Simulation summary

Calculations on Zn on Cu's site next to a vacancy of O in Cu2O (Pn-3m) (charge +1) with DFT-r2SCAN (remark: such values missed their lab check, which had only other elements) yield an initial-state contribution to the Cu 2p XPS binding-energy shift from the pristine crystal, averaged over 3 atoms 1.9 Å from the defect centre of 0.80 eV, an initial-state contribution to the Cu 2p XPS binding-energy shift from the pristine crystal, averaged over 6 atoms 3.2 Å from the defect centre of 0.71 eV, an initial-state contribution to the Cu 2p XPS binding-energy shift from the pristine crystal, averaged over 3 atoms 3.8 Å from the defect centre of 0.43 eV and an initial-state Cu 2p BE shift vs. pristine bulk (one atom, 4.1 Å from defect center) of 0.67 eV.